Calculated properties

rev-vdW-DF2//r2SCAN+rVV10 gives the reaction O-H* + Si3H8 → O-SiH2(SiH3)* + SiH4 (first ligand exchange) on hydroxylated α-cristobalite SiO2(101) (single silanols, 4.9 OH/nm²) (slab area 1.63 nm² per cell) (remark: r2SCAN+rVV10 missed its lab check on barriers) an energy barrier relative to the adsorbed reactants of 1.73 eV, a ΔE‡ relative to separated reactants of 1.26 eV, an activation barrier for the reverse reaction, starting from the adsorbed products of 2.37 eV and an overall barrier for reaction and desorption, taken as the largest uphill energy difference from any earlier to any later state of 1.73 eV.

HSE06-D3(BJ)//r2SCAN+rVV10 with a ωB97M-V cluster correction predicts that the etch step (*Si)SiF3 + *Ge-F → *Si-*Ge + SiF4(g), where the two that stay were already bonded before the step (SiF4 leaving, with a neighbour's F; once the site has reacted with 2 F2) on Si0.5Ge0.5(100)-(2×1), with one F on each dimer atom (at the Si that starts bonded to F at 1.56, F at 1.58, F at 1.60 and Si at 2.33 Å, whose 2.33 Å bond breaks, 1.22 nm² cell) (remark: r2SCAN+rVV10 missed its lab check on barriers; one random arrangement of the alloy) has an E_act of 0.92 eV.

HSE06-D3(BJ)//r2SCAN+rVV10 predicts that the etch step (*Ge)2(*GeI)GeI + HF(g) → (*Ge)2(*GeI)GeF + HI(g) (HF replacing I) on Ge(100)-(2×1), with one I on each dimer atom (1.28 nm² cell) (remark: r2SCAN+rVV10 missed its lab check on barriers) has an activation barrier relative to the adsorbed state of 1.45 eV, an energy of the transition state relative to the isolated reactants of 1.26 eV and a reverse activation barrier relative to the adsorbed products of 0.86 eV.

r2SCAN+rVV10 gives the reaction N-H* + Ni(iPr-amd)2 → N-Ni(iPr-amd)* + HiPr-amd (first ligand exchange; iPr-amd = N,N'-diisopropylacetamidinato) on β-Si3N4(0001) with 6.0 NH2 and 6.0 NH per nm² (1.50 nm² cell) (remark: this method missed its lab check on barriers; a higher saddle may lie on the way; a spin crossing wasn't calculated) an activation barrier relative to the adsorbed state of 0.66 eV, an apparent activation energy (TS relative to the separated reactants) of -0.41 eV and an Ea,rev (from adsorbed products) of 0.10 eV.

rev-vdW-DF2 on r2SCAN+rVV10 geometries predicts that the reaction Ti-O + NH3 → Ti-NH2 + H-O of one molecule with one Ti-O bond in glassy TiSi2O6 (attack on Ti bonded to 5 O, cleaving one typical 1.93 Å bond to O that links 3 Ti, at 92° and 128° to that bond) (remark: barely checked against measurements; a learned potential made the glass; other bonds change too; probably about 0.2 eV too low, to judge by coupled cluster on molecules; the search is unsure in glasses with a metal; includes the molecule's move from another atom, where it may react more easily) has an energy barrier relative to the most stable pre-reaction complex at the bond of 2.14 eV.

HSE06-D3(BJ)//r2SCAN+rVV10 with a CCSD(T) cluster correction predicts that the etch step (*Si)(*SiF)SiF2 + H2O(g) → (*Si)SiF2(OH) + *SiHF (H2O breaking the Si-Si chain bond; once the site has reacted with 1 F2) on F-terminated Si(110) (one F per surface Si atom) (supercell cross-section 1.25 nm²) (remark: r2SCAN+rVV10 missed its lab check on barriers) has an activation barrier relative to the adsorbed reactants of 1.82 eV, an E(TS) − E(separated reactants) of 1.43 eV and a reverse activation barrier of 2.29 eV.